First-principles data

According to DFT-HSE06, an As substitutional (As_C) in cubic diamond (carbon) (charge 0, spin 1/2, about C3v symmetry, nucleus: C with 4 C at 1.53 to 1.55 Å, 4.38 Å from the atom with the most spin, mean of 3 alike) (remark: the cell is far too small for this state) has a smallest-magnitude principal value of the ¹³C hyperfine tensor of 36.1 MHz, a principal ¹³C hyperfine coupling constant of intermediate magnitude of 36.2 MHz, an A(¹³C) principal value (largest in magnitude) of 37.2 MHz and a core contribution to A_iso(¹³C) of 0.90 MHz.
According to LAK on r²SCAN geometries, a Zn atom (bonded to 4 O; 3.66 Å from the defect) at interstitial H (charge -1; as H on metal; nearest metals Zn at 1.7 Å, In at 2.0 Å, Ga at 2.4 Å, Zn at 3.0 Å and Ga at 3.1 Å) in melt-quenched amorphous InGaZnO₄ (quench rate 3 K/ps) (remark: such values missed their lab check; a learned potential made the glass; usually not the lowest form at this charge) has an electric quadrupole interaction constant C_Q(⁶⁷Zn) of 27.6 MHz.
According to DFT-r2SCAN, a near-interface dangling-bond defect on a Si atom bonded to three C atoms, in SiO₂ on the polar (0001)/(000-1) surfaces of 4H-SiC (0.8 Å into the 4H-SiC from interface 1, the Si face, (0001), of 4H-SiC against SiO2, total charge 0, reaction: Si• + H2O → Si-OH + H) (remark: one path at one site in one model; the released atom ends up bonded, not free; not checked against measurements) has an IS energy referenced to the separated reactants, neutral dangling bond and gas-phase H₂O of -0.45 eV, a transition-state energy, ETS, with the bare neutral dangling bond and H₂O in the gas phase as the energy zero of 0.74 eV and an energy of the reaction-path end point relative to the neutral dangling bond and H₂O at infinite separation of -1.94 eV.
According to DFT-HSE06, a vacancy–H defect pair (V_Si–Hᵢ) in α-quartz silicon(IV) oxide (charge 0, spin 1/2, about C1 symmetry, nucleus: Si with 4 O at 1.60 to 1.62 Å, 3.6 Å from the atom with the most spin) (remark: the isotropic part lacks core polarization) has an eigenvalue of A(²⁹Si) closest to zero of 0.12 MHz, a middle principal silicon-29 HFC value by magnitude of 0.19 MHz and a ²⁹Si principal hyperfine coupling constant of largest magnitude of -0.74 MHz.
At the harmonic transition-state theory on RPBE//rev-vdW-DF2 level, the elementary step NH₃* + Br* → NH₂* + HBr* on C49-phase TiSi₂(021) with Si termination (axis order a < c < b) shows a log10 of the forward rate constant in s⁻¹ at 200 °C, per site at unit coverages of 4.5, a log10 of the forward rate constant in s⁻¹ at 300 °C, per site at unit coverages of 6.0, a log10 of the forward rate constant in s⁻¹ at 400 °C, per site at unit coverages of 7.1 and a log10 of the reverse reaction rate per site in s⁻¹ at unit coverages and 300 °C of 8.9.
According to rev-vdW-DF2, PF₃/NiAl(110) with mixed Al/Ni termination has a shortest P–Ni bond length between adsorbate and surface of 2.08 Å and a longest F–P bond in the adsorbed species of 1.59 Å.
At the RPBE//rev-vdW-DF2 level, the reaction cyclo[CH(SiCl)CHCHCHCH]* → (Cp)* + SiCl* on Si-terminated tetragonal MoSi2(112) (remark: the surface itself rearranges) shows an activation energy (Ea) relative to the adsorbed reactant state of 0.75 eV.
According to r²SCAN-D4/SMD//B3LYP-D4, the aqueous cleavage of the B-O bond of B(OH)2-OPO(OH)2 (a cluster model of borophosphosilicate glass) by HF2⁻ (3 further explicit waters, etchant at 1 mol/L, associative path) (remark: this method missed its lab check; the change with temperature is unreliable) has a decadic logarithm of the Eyring–Polanyi rate per bond in s⁻¹ at 80 °C with etchant at 1 mol dm⁻³ of 8.0.
At the harmonic transition-state theory on optB88-vdW//rev-vdW-DF2 level, the decomposition of chemisorbed or physisorbed HCHO to surface-bound CH₂ and O on Al/Co-terminated CoAl(110) (remark: the same calculation in rev-vdW-DF2 missed its lab check on barriers) shows a log10 k_fwd (s⁻¹) at 200 °C of 7.8, a log10 k_fwd (s⁻¹) at 300 °C of 8.8, a log10 k_fwd (s⁻¹) at 400 °C of 9.4, a log10 of the reverse reaction rate per site in s⁻¹ at unit coverages and 300 °C of 1.7 and a log10 of the fraction of gas-phase collisions with the surface that lead to reaction at 300 °C of 0.0.
According to PBE0-D4//rev-vdW-DF2, gaseous Sn(Me)3(OH) in the saturated vapor over solid Sn(Me)3(OH) (chain structure, space group P21, an ordered model of a disordered crystal) (remark: the same calculation in rev-vdW-DF2 missed its lab check on differences between like compounds; melting and decomposition are ignored; this method overstates metal-organics' vapor pressures, on average over tenfold) has a yi at T_sat(1 Torr) of 1.
At the RPBE//rev-vdW-DF2 level, a layer of Cl* adatoms on Si-terminated HfSi(210) (axis convention b < c < a) (1.07 nm² cell) (remark: not checked against measurements) shows an average formation energy per adsorbate at a coverage of 0.9 nm⁻², relative to gas-phase Cl₂ of -2.36 eV, an average formation energy per adsorbate at a coverage of 3.7 nm⁻², relative to gas-phase Cl₂ of -2.27 eV, an average formation energy per adsorbate at a coverage of 5.6 nm⁻², relative to gas-phase Cl₂ of -1.98 eV and an average formation energy per adsorbate at a coverage of 7.5 nm⁻², relative to gas-phase Cl₂ of -1.76 eV.
At the transition-state theory on optB88-vdW//r²SCAN+rVV10 level, the reaction HfCl4 → HfCl3* + Cl* at a full inhibitor layer of isopropanol (bound by iPrOH → C3H7O* + ½ H2; 4.0 per nm²) on bare W(110) (1.48 nm² cell, gas at 10 Pa) (remark: not checked against measurements; from a constrained structure, not a true saddle; the inhibitors move aside, over an unknown barrier; the top may be a constrained point on the way into the layer; with estimated vibrations) shows an Arrhenius activation energy for reaction from the adsorbed state (250 °C) of 1.04 eV, a log10 of the rate constant from the adsorbed state in s⁻¹ at 250 °C of 2.1, a log10(k_−1/s⁻¹) for the reverse step at 250 °C of 1.1 and a log10 of the one-way (forward) rate per site in s⁻¹ at 250 °C, with no reverse reaction of -6.6.
According to RPBE//rev-vdW-DF2, the reaction Ir(acac)3(g) + 11/6 (CH3)3CNH2(g) → Ir(s) + 6 CH3C(CH2)OH(g) + 5/6 CH3CCH(g) + 11/6 HCN(g) (acac: acetylacetonate) (remark: this method missed its lab check, putting depositions too far uphill) has a reaction energy (electronic) of 6.01 eV, a reaction Gibbs energy at 200 °C with all gaseous species at partial pressures of 1 bar of 0.49 eV, a reaction Gibbs energy at 300 °C with all gaseous species at partial pressures of 1 bar of -0.55 eV and a reaction Gibbs energy at 400 °C with all gaseous species at partial pressures of 1 bar of -1.58 eV.
According to ωB97X-D3(BJ), gaseous InH(NMe2)⁺ (singlet, cation of: (dimethylamido)hydridoindium) has a ZPE correction of 2.422 eV.
According to DFT-r2SCAN, an extra Ru atom in phosphosilicate glass with one P to eight Si (charge +2, mean over cells' lowest sites) (remark: this method missed its lab check; the glass is a bond-switching model) has a minimum interatomic distance to Ru of 1.98 Å.
According to optB88-vdW//rev-vdW-DF2, *CH₃CHCHC → *CH₂CHCHC + *H on Al₃Ti(110) (Al-terminated) (remark: the same calculation in rev-vdW-DF2 missed its lab check) has an activation energy (Ea) relative to the adsorbed reactant state of 1.20 eV.
According to DFT-HSE06, an O atom (bonded to 2 Si at 1.61 to 1.72 Å with an angle of 159°; 1.7 Å from the defect's centre; 0.1 Å into the amorphous SiO2 from the Si/SiO2 interface at the channel's upper face) at a Si dangling bond (backed by two Si and one O) (charge -1; 0.2 Å into the Si from the Si/SiO2 interface at the channel's upper face) in a stack of HfO2/SiO2 on Si(001) (model 2) (remark: one small model of the interface) has a ground-state intrinsic atomic orbital (IAO) charge on the oxygen atom of -0.90 e.
At the PBEsol on HSE06 geometries level, Cr replacing Si (Cr_Si) in 4H-carborundum (4H polytype, charge -2, spin 2, on the quasi-cubic site of Si, about C3v symmetry, nucleus: Cr with 4 C at 2.05 to 2.07 Å, part of the defect and with the most spin) (remark: transition-metal guests' couplings missed their lab check; the orbital term is left out, and may be large) shows a ⁵³Cr isotropic hyperfine parameter a of 12.8 MHz and an anisotropic hyperfine constant b of ⁵³Cr (A∥ = a + 2b) of 3.81 MHz.
According to r²SCAN with HSE06 band edges, As replacing Al (As_Al) in rhombohedral aluminium trifluoride (remark: an unsure finite-size correction; such peaks were too low in GaN) has an emission peak energy for radiative electron capture in charge state +2 of 3.68 eV.
At the DFT-r2SCAN level, CoSi₂ (cobalt disilicide) in Fm3̄m (fluorite-type structure, in shear on (001) along [100], other stresses relaxed) (remark: past the first instability in r2SCAN) shows a minimum acoustic wave modulus ρv_min² (10.5% shear strain) of 22.7 GPa, a minimum acoustic wave modulus ρv_min² (14% shear strain) of 17.5 GPa, a minimum acoustic wave modulus ρv_min² (17.5% shear strain) of 20.2 GPa and a minimum acoustic wave modulus ρv_min² (28% shear strain) of 29.6 GPa.
At the rev-vdW-DF2 level, adsorbed Al(CH₃)BrCl on Al-terminated Al₃Ta(110) (remark: this method missed its lab check on binding energies) shows a harmonic Gibbs free energy of adsorption at 10 Pa and 200 °C of -0.70 eV, a harmonic Gibbs free energy of adsorption at 10 Pa and 300 °C of -0.43 eV and a harmonic Gibbs free energy of adsorption at 10 Pa and 400 °C of -0.16 eV.
According to DFT-r2SCAN, Mn replacing Ge (Mn_Ge) in zinc-blende Ge₀.₅Si₀.₅ (ordered model, neutral, 3 unpaired electrons) (remark: rough, as its electronic state depends on the k-points) has an on-site spring constant k_min of manganese in the most compliant direction of 8.4 eV/Å², an intermediate principal on-site spring constant k_mid of manganese of 8.4 eV/Å² and a largest eigenvalue of the on-site force-constant matrix of Mn of 11.4 eV/Å².
According to DFT-r2SCAN, an O atom (bonded to 3 Ga; 2.62 Å from the defect) at an O vacancy holding one H (charge +1; as H on metal; the missing O was bonded to 3 Ga; nearest metals Ga at 1.9 Å, Ga at 2.1 Å, Ga at 2.3 Å, In at 3.0 Å and Ga at 3.4 Å) in a-In-Ga-O (cation ratio In:Ga = 1:5) (remark: such values missed their lab check; a learned potential made the glass) has an oxygen-17 quadrupolar coupling C_Q of 6.83 MHz and a ηQ of 0.33.
According to rev-vdW-DF2, the band of the antisymmetric deformation of GeH3 bonded to Si (2 modes per cell) at the reacting site after the step GeH4(g) → GeH3* + H* (at the two atoms of one dimer (bare Si and bare Si)) on clean Si0.75Ge0.25(001)-2×1 (2.4 nm² cell) (remark: not checked against measurements; the product may have lower forms) has an out-of-plane IR intensity per cell of 2.1 km/mol.